Calculated properties

Within r2SCAN+rVV10, LiBaAuS2 (P2/c) is found to have a mean atomic volume of 24.2 Å3/atom.
Within r²SCAN, orthorhombic InPt$_{2}$Ca$_{3}$ (Immm, No. 71) is found to have a N(E$_{F}$) with SOC of 0.60 per eV per atom.
monoclinic TlLi$_{4}$SbO$_{6}$ (C2/m, No. 12) was studied in r²SCAN, where its valence-band separation E$_{v1}$ − E$_{v2}$ equals 0.33 eV.
monoclinic Tc$_{2}$Tl$_{3}$NaO$_{8}$ (C2/m, No. 12) was studied in HSE, where its largest absolute integrated magnetization in any Tc atomic sphere equals 0.41 μB.
trigonal PtCoF$_{6}$ (P-31c, No. 163) was studied in r2SCAN+U, where its effective density of states in the valence band at 300 K equals 5.1e+20 per cm³, its valence-band separation E$_{v1}$ − E$_{v2}$ within the VBM spin channel equals 0.00 eV and its energy offset to the valence-band maximum of the other spin channel equals 0.30 eV.
MnGaGe (I4/mmm) was studied in r²SCAN, where its average interband ε₂ between 800 and 2500 nm equals 21.
trigonal YLa$_{2}$O$_{3}$ (P-3m1, No. 164) was studied in r²SCAN, where its unscreened free-carrier plasma energy ħω_p equals 4.68 eV, its minimum unscreened plasma energy over polarizations equals 4.57 eV, its position of the lowest plasmon resonance equals 13.64 eV, its plasmonic figure of merit −ε′/ε″ at 633 nm equals 1.8, its absorptance averaged over the solar spectrum in the opaque limit equals 28 % and its T$_{vis}$ of a 10 nm film equals 64 %.
Within r²SCAN, Ti3TaIr2 (P4/mmm) is found to have a wavelength of the dip in reflectivity of 400 nm and a reflectivity at the dip of 48 %.
CsPbCdCl5 (C2/c) was studied in r2SCAN+rVV10, where its nearest-neighbour Cd–Cl distance equals 2.47 Å, its nearest-neighbour Pb–Cl distance equals 2.77 Å and its nearest-neighbour Cs–Cl distance equals 3.34 Å.
triclinic Cu$_{9}$Se$_{8}$ (P1, No. 1) was studied in r²SCAN, where its ⟨q$_{Bader}$⟩(Cu) equals 0.48 e and its ⟨q$_{Bader}$⟩(Se) equals -0.54 e.
Within r²SCAN, Pd4Cu2B (C2/m) is found to have a mean atomic volume of 13.2 Å3/atom.
Sr2Ag4Zn3 (Fmmm) was studied in r²SCAN, where its partial DOS of Sr 4d states at E$_{F}$ per eV and Sr atom equals 0.81, its partial DOS of Ag 4d states at E$_{F}$ per eV and Ag atom equals 0.036 and its partial DOS of Zn 3d states at E$_{F}$ per eV and Zn atom equals 0.007.